Calculated properties

Co at the Σ9 (221)[1-10] symmetric tilt grain boundary in fcc Ir, sitting substitutionally on Ir positions, solute excess counted as 2.25 solute atoms per nm² by LDA => Co solute magnetic moment 1.35 Bohr magnetons